Simulation summary

crystal  space group  system  method  remark  result
3R-MoS₂  R3m  interstitial silicon atom  r2SCAN+rVV10 with HSE06 band edges  a lower state may be missing  (+2/0) thermodynamic transition level above the valence band edge 1.09 eV; (+2/0) thermodynamic transition level below the conduction band edge 0.34 eV
B-Ta₂O₅  -  bismuth atom occupying a tantalum lattice site  G₀W₀@r2SCAN + r2SCAN relaxation energies  spin-orbit coupling matters here, and is left out; the host's gap is unsure; the carriers probably lie mostly on the host's atoms; not converged with the cell's size; not checked against measurements  (0/−2) thermodynamic transition level above the valence band edge 2.24 eV
inverse spinel Zn₂SnO₄  P4₁22  silicon atom occupying a zinc lattice site, at the 4c position, 4 × O at ⟨d⟩ = 1.99 Å  DD-RSH-CAM + a hydrogenic model with r2SCAN's band mass  the host's gap may be too wide  (+2/+1) thermodynamic transition level above the valence band edge 4.67 eV; (+2/+1) thermodynamic transition level below the conduction band edge 0.11 eV; (+1/0) thermodynamic transition level above the valence band edge 4.75 eV; (+1/0) thermodynamic transition level below the conduction band edge 0.03 eV
w-AlN  -  complex of an oxygen atom occupying a nitrogen lattice site and an yttrium atom occupying an aluminum lattice site, energetically preferred configuration in each charge state  hybrid DFT (HSE06)  not checked against measurements  (+1/−1) thermodynamic transition level above the valence band edge 5.01 eV; pressure coefficient of the (+1/-1) transition level relative to the valence band maximum 22 meV/GPa; shift per unit pressure of the (+1/-1) trap depth measured from the conduction band edge, EC − ET 22 meV/GPa
β-Si₃N₄  -  germanium atom occupying a nitrogen lattice site, N site, CN = 3 (Si), d_avg = 1.74 Å, M = 1 μB (q = -2), 0 μB (q = -3)  DD-r2SCAN  it has rearranged away from the named sites; one charge is never the lowest (negative U)  (−2/−3) thermodynamic transition level above the valence band edge 5.83 eV; (−2/−3) thermodynamic transition level below the conduction band edge 1.12 eV
Y on Mo's site in free-standing monolayer 2H-MoSe2  -  -  dielectric-dependent range-separated hybrid r2SCAN  such values missed their lab check  (+1/0) thermodynamic transition level above the valence band edge 0.15 eV; (+1/0) thermodynamic transition level below the conduction band edge 2.29 eV; ε(+1/0) vs. vacuum -5.84 eV; (0/−1) thermodynamic transition level above the valence band edge 1.17 eV; (0/−1) thermodynamic transition level below the conduction band edge 1.27 eV; ε(0/-1) vs. vacuum -4.82 eV
Hf adatom defect on a suspended 1T-PtSe₂ monolayer  -  -  rev-vdW-DF2  the same atoms are lower as another defect; such values missed their lab check  (+1/0) thermodynamic transition level above the valence band edge 0.06 eV; (+1/0) thermodynamic transition level below the conduction band edge 1.24 eV; ε(+1/0) vs. vacuum -5.80 eV
diamond cubic Si  Fd3̄m  interstitial nitrogen atom, spin-polarized, total moment 1 μB at charge state 0 and 0 μB at charge state -1, not the lowest-energy structure but a metastable one at charge state -1  DFT (r2SCAN)  one charge would lose its carrier to a band; this method missed its lab check  (0/−1) thermodynamic transition level above the valence band edge 0.79 eV; (0/−1) thermodynamic transition level below the conduction band edge -0.01 eV
low quartz (SiO₂)  -  boron atom occupying a silicon lattice site, energetically preferred configuration in each charge state  DD-r2SCAN  not checked against measurements  (0/−1) thermodynamic transition level above the valence band edge 3.80 eV; pressure coefficient of the (0/-1) transition level relative to the valence band maximum -51 meV/GPa; shift per unit pressure of the (0/-1) trap depth measured from the conduction band edge, EC − ET 180 meV/GPa
hexagonal GaN  -  lanthanum atom occupying a gallium lattice site  DD-RSH-CAM  less sure for a partly filled d or f shell  (+1/0) thermodynamic transition level above the valence band edge 0.47 eV; (+1/0) thermodynamic transition level below the conduction band edge 3.17 eV
substitutional Zr at the N site in a freestanding β-ZrNCl monolayer  -  -  rev-vdW-DF2  a shallow level, mostly set by the cell's size; depends on the cell's size; the same atoms are lower as another defect; such values missed their lab check  (+1/0) thermodynamic transition level above the valence band edge 1.60 eV; (+1/0) thermodynamic transition level below the conduction band edge 0.31 eV; ε(+1/0) vs. vacuum -5.28 eV
Cl adatom defect on a suspended 1T-ZrS₂ monolayer  -  -  dielectric-dependent range-separated hybrid r2SCAN  one charge is never the lowest in HSE06 (negative U); such values missed their lab check  (+1/0) thermodynamic transition level above the valence band edge 1.66 eV; (+1/0) thermodynamic transition level below the conduction band edge 1.20 eV; ε(+1/0) vs. vacuum -5.85 eV; (0/−1) thermodynamic transition level above the valence band edge 0.89 eV; (0/−1) thermodynamic transition level below the conduction band edge 1.97 eV; ε(0/-1) vs. vacuum -6.62 eV